| compound | space group | functional | average volume per atom [Å³ per atom] |
|---|---|---|---|
| LaZn3O4 | Pm-3n | r2SCAN | 12.6 |